Simulation summary

PET-OMat-S+D3(BJ) (machine-learned potential) predicts that SnGeS2Se2 (Pm, no. 6) has a bulk modulus of 38 GPa.